Co3 La1 Y1 (No. 63) / DFT-r2SCAN / formation energy: -0.03 eV/atom
Mn1 Sn3 Te4 (No. 65) / r2SCAN+rVV10 / formation energy: -0.32 eV/atom
O7 Rh2 Sr3 (No. 68) / DFT-r2SCAN / formation energy: -2.06 eV/atom
Ba2 Ge4 Pd5 (No. 69) / DFT-r2SCAN / formation energy: -0.66 eV/atom
Br1 I3 Zn2 (No. 25) / r2SCAN+rVV10 / formation energy: -0.75 eV/atom
Bi2 Pr1 Rb3 Se6 (No. 12) / r2SCAN+rVV10 / formation energy: -1.28 eV/atom
In1 P1 Ru2 (No. 59) / DFT-r2SCAN / formation energy: -0.45 eV/atom
C22H24N2O6S (P1) / r2SCAN+rVV10 / formation energy: -0.18 eV/atom
Hf6 Ni1 Rh5 (No. 71) / DFT-r2SCAN / formation energy: -0.80 eV/atom
Cu5 Ni2 Zn5 (No. 12) / DFT-r2SCAN / formation energy: -0.11 eV/atom
Fe1 Ge4 La2 Rh1 (No. 38) / DFT-r2SCAN / formation energy: -0.71 eV/atom
Eu1 Gd1 Li1 S3 (No. 12) / DFT-r2SCAN / formation energy: -2.20 eV/atom
CsNaTl2I4 (P2/m) / r2SCAN+rVV10 / formation energy: -1.11 eV/atom
C19H13BrO3S (P-1) / r2SCAN+rVV10 / formation energy: -0.11 eV/atom
Cu2 F8 Ta1 (No. 164) / r2SCAN+U / formation energy: -2.54 eV/atom
C1 Pt1 Ti2 (No. 166) / DFT-r2SCAN / formation energy: -0.91 eV/atom
Ag1 As2 Pd7 (No. 139) / DFT-r2SCAN / formation energy: -0.28 eV/atom
La1 Rh1 Zn1 (No. 189) / DFT-r2SCAN / formation energy: -0.68 eV/atom
Gd2(SO4)3 (R-3c) / DFT-r2SCAN / formation energy: -2.28 eV/atom
Na3Ca2OsO6 (C2/m) / DFT-r2SCAN / formation energy: -2.16 eV/atom
Au1 Ge1 P1 (No. 5) / DFT-r2SCAN / formation energy: -0.15 eV/atom
Ba8SrAu5 (C2/m) / DFT-r2SCAN / formation energy: -0.57 eV/atom
TiMnSi2 (Immm) / DFT-r2SCAN / formation energy: -0.57 eV/atom
Rb2HfTeO6 (Fm-3m) / DFT-r2SCAN / formation energy: -2.19 eV/atom
Li2 O4 Rb2 Th1 (No. 12) / DFT-r2SCAN / formation energy: -2.48 eV/atom
La2MgRh3As4 (P-4m2) / DFT-r2SCAN / formation energy: -1.05 eV/atom
Mo2 V6 W1 (No. 69) / DFT-r2SCAN / formation energy: -0.06 eV/atom
Ca1 Cl6 Fe1 Tl2 (No. 14) / r2SCAN+U+rVV10 / formation energy: -1.66 eV/atom
Mg2IrGe2 (P4/mbm) / DFT-r2SCAN / formation energy: -0.40 eV/atom
Ag2 Cl3 K1 (No. 63) / r2SCAN+rVV10 / formation energy: -1.13 eV/atom
Br7 Pu2 Rb2 (No. 65) / r2SCAN+rVV10 / formation energy: -1.94 eV/atom
Au1 La2 Ni1 (No. 26) / DFT-r2SCAN / formation energy: -0.55 eV/atom